MACE-MPA-0 (machine-learned potential) run on Mg5Rh6Sn(010) slab (Cmmm), film thickness 6.6 Å finished: surface energy γ = 1.49 J/m²
MACE-MPA-0 (machine-learned potential) run on In2AsSb (Pm), neutral In vacancy (site 6 of 6), 24-atom cell, from the pure elements finished: E_form = 1.89 eV